Calculations on NpSi (Pnma) with DFT (r2SCAN) yield a calculated density of 9.74 g/cc.
With DFT (r2SCAN), we obtain for V5Si4 (P41212) a NN V–Si separation of 2.36 angstrom.
Calculations on LaCuIn6 (P4/mmm) with DFT (r2SCAN) yield a 5s-projected electron count per In site in the occupied bands of 1.1, an In 5s-band center vs. E<sub>F</sub> (occupied states) of -6.23 eV, a 5p-projected electron count per In site in the occupied bands of 2.1 and an In 5p-band center vs. E<sub>F</sub> (occupied states) of -3.50 eV.
With DFT (r2SCAN), we obtain for SrBi2O6 (P-31m) an EFG V<sub>zz</sub> (Sr) of -1.76 ×10²¹ V/m², an asymmetry parameter η of the Sr EFG tensor of 0.00, a magnitude of the Sr quadrupole coupling constant of 13.0 MHz, a highest zero-field quadrupole resonance frequency of the Sr nuclei of 2.17 MHz, an EFG V<sub>zz</sub> (Bi) of 11.6 ×10²¹ V/m² and an asymmetry parameter η of the Bi EFG tensor of 0.00.
With DFT (r2SCAN), we obtain for CrNi<sub>9</sub>Al<sub>2</sub> (P4/mmm, tetragonal) an ε<sub>2</sub>^inter(0.5 eV) of 60, an ε<sub>2</sub>^inter(0.75 eV) of 58, an ε<sub>2</sub>^inter(1 eV) of 61, an ε<sub>2</sub>^inter(1.25 eV) of 65, an ε<sub>2</sub>^inter(1.5 eV) of 50 and an ε<sub>2</sub>^inter(2 eV) of 29.
With DFT (r2SCAN), we obtain for K<sub>2</sub>Tl<sub>3</sub>NpO<sub>6</sub> (C2/m, monoclinic) an enthalpy of formation of -1.82 eV per atom.
With r2SCAN+rVV10, we obtain for Y2ZnSb (Amm2) a 11 component of the elastic stiffness tensor in Voigt notation of 131 GPa, a 12 component of the elastic stiffness tensor in Voigt notation of 62.0 GPa, a 13 component of the elastic stiffness tensor in Voigt notation of 26.7 GPa, a 22 component of the elastic stiffness tensor in Voigt notation of 110 GPa, a 23 component of the elastic stiffness tensor in Voigt notation of 45.2 GPa and a 33 component of the elastic stiffness tensor in Voigt notation of 153 GPa.
With r2SCAN+rVV10, we obtain for C<sub>8</sub>H<sub>12</sub>N<sub>2</sub>O<sub>3</sub> (P-1, triclinic) a rate of change of the band gap with pressure of -87.9 meV/GPa, a calculated V(dE_g/dV) of 1.14 eV, a calculated change in the smallest direct energy gap per unit volumetric strain of 0.65 eV and a K of 13.0 GPa.
Calculations on Ba2UO3N (Immm) with DFT (r2SCAN) yield a largest sphere-integrated spin magnetisation of 0.93 Bohr magnetons.
With DFT (r2SCAN), we obtain for EuAlB<sub>3</sub>O<sub>7</sub> (Cmme, orthorhombic) a cell volume per atom of 8.8 Å3/atom.
Calculations on Mg<sub>4</sub>IrPd<sub>3</sub> (P4/mmm, tetragonal) with DFT (r2SCAN) yield an ε<sub>2</sub>^inter(0.5 eV) of 59, an ε<sub>2</sub>^inter(0.75 eV) of 43, an ε<sub>2</sub>^inter(1 eV) of 33, an ε<sub>2</sub>^inter(1.25 eV) of 25, an ε<sub>2</sub>^inter(1.5 eV) of 18 and an ε<sub>2</sub>^inter(2 eV) of 12.
Calculations on MgAg<sub>4</sub>Au<sub>5</sub> (P4/mmm, tetragonal) with DFT (r2SCAN) (remark: elastically unstable) yield a calculated density of 13.6 g/cc.
Calculations on Zr<sub>4</sub>SnC<sub>3</sub> (P6<sub>3</sub>/mmc, hexagonal) with DFT (r2SCAN) yield a C 2p-band center vs. E<sub>F</sub> (occupied states) of -3.18 eV.
Calculations on Hf<sub>4</sub>ON (I4<sub>1</sub>md, tetragonal) with DFT (r2SCAN) yield a CIELAB lightness of 70, a CIELAB a* of 2, a b* coordinate in CIELAB colour space of -2 and a C* of 3.
With DFT (r2SCAN), we obtain for Y<sub>2</sub>Ru<sub>3</sub>PtSi<sub>4</sub> (P-4m2, tetragonal) an enthalpy of formation of -1.03 eV per atom.
Calculations on FeSeS (Pmn21) with DFT (r2SCAN) yield a G of 116 GPa, a modulus of elasticity in tension of 271 GPa, a Poisson ratio of 0.17, a calculated density of 6.18 g/cc, a K of 138 GPa and an elastic anisotropy (universal index) of 0.21.